DFT-HSE06 predicts that HfFr₄Te₄ (I4̄2m, no. 121) has a theoretical least direct gap of 3.02 eV, a theoretical band gap with spin-orbit coupling of 2.78 eV and a theoretical least direct gap with spin-orbit coupling of 2.78 eV.
DFT-HSE06 gives Li₃BrCl₂ (Fdd2, no. 43) a theoretical least direct gap of 6.63 eV and a theoretical band gap with spin-orbit coupling of 6.55 eV.
GW (G₀W₀@r2SCAN) predicts that BeGeAsP (Cc, no. 9) has a theoretical least direct gap of 1.93 eV, a quasiparticle weight at valence top of 0.78, a quasiparticle weight at conduction bottom of 0.79, a theoretical band gap with spin-orbit coupling of 1.54 eV and a theoretical least direct gap with spin-orbit coupling of 1.88 eV.
DFT-HSE06 predicts that Rb₂CsHTe (P4/mmm, no. 123) has a theoretical least direct gap of 3.27 eV, a theoretical band gap with spin-orbit coupling of 2.84 eV and a theoretical least direct gap with spin-orbit coupling of 3.01 eV.
DFT-HSE06 gives SnCa₂SrTe₄ (P2/m, no. 10) a theoretical least direct gap of 2.28 eV, a theoretical band gap with spin-orbit coupling of 2.14 eV and a theoretical least direct gap with spin-orbit coupling of 2.16 eV.
DFT-HSE06 gives Mo4O11 (P1) a theoretical least direct gap of 0.63 eV.
DFT-HSE06 predicts that ScRbFr₂I₆ (Fm3̄m, no. 225) has a theoretical least direct gap of 3.61 eV, a theoretical band gap with spin-orbit coupling of 3.39 eV and a theoretical least direct gap with spin-orbit coupling of 3.43 eV.
DFT-HSE06 gives MoPaCeO₆ (P3̄1c, no. 163) a theoretical least direct gap of 1.36 eV.
DFT-HSE06 predicts that InTi4S8 (F-43m) has a theoretical least direct gap of 1.23 eV.
r2SCAN+rVV10 gives C₃HF₆KO₄S₂ (C2/c, no. 15) a theoretical least direct gap of 5.68 eV.
DFT-HSE06 gives HoTbPm₂N₄ (P2/m, no. 10) (remark: 4f levels left out) a theoretical least direct gap of 0.68 eV.
DFT-HSE06 gives FeN₂F₂ (C2/m, no. 12) a theoretical least direct gap of 4.24 eV.
DFT-HSE06 predicts that ScYSi₄CN₆ (P6₃mc, no. 186) has a theoretical least direct gap of 3.39 eV and a theoretical band gap with spin-orbit coupling of 3.38 eV.
DFT-HSE06 gives Be₂YbK₂F₈ (R3̄m, no. 166) a theoretical least direct gap of 3.32 eV.
DFT-HSE06 gives TcNaKBr₆ (P3̄1c, no. 163) a theoretical least direct gap of 2.92 eV.
DFT-HSE06 gives La₂O₄ (C2/m, no. 12) a theoretical least direct gap of 4.64 eV and a theoretical band gap with spin-orbit coupling of 4.52 eV.
DFT-r2SCAN gives KCr3S3 (P63/m) a theoretical least direct gap of 1.01 eV.
DFT-HSE06 gives pyrochlore Ru₂Sm₂O₇ (remark: 4f levels left out) a theoretical least direct gap of 1.76 eV.
DFT-HSE06 predicts that RbAgScCl5 (C2/c) has a theoretical least direct gap of 4.13 eV and a theoretical band gap with spin-orbit coupling of 4.11 eV.
DFT-HSE06 predicts that OsCa₂K₃O₆ (C2/m, no. 12) has a theoretical least direct gap of 3.00 eV.
DFT-HSE06 predicts that SnAu₂S₃ (Cmc2₁, no. 36) has a theoretical least direct gap of 2.02 eV, a theoretical band gap with spin-orbit coupling of 1.92 eV and a theoretical least direct gap with spin-orbit coupling of 1.95 eV.
DFT-HSE06 predicts that TaYCa₂O₆ (P2₁/c, no. 14) has a theoretical least direct gap of 5.75 eV, a theoretical band gap with spin-orbit coupling of 5.67 eV and a theoretical least direct gap with spin-orbit coupling of 5.69 eV.
DFT-HSE06 predicts that C₁₆H₁₂N₂O₆Zn (P1̄, no. 2) has a theoretical least direct gap of 3.89 eV and a theoretical band gap with spin-orbit coupling of 3.77 eV.
DFT-HSE06 gives CdLuCsTe₃ (Cmcm, no. 63) a theoretical least direct gap of 2.26 eV, a theoretical band gap with spin-orbit coupling of 1.90 eV and a theoretical least direct gap with spin-orbit coupling of 1.98 eV.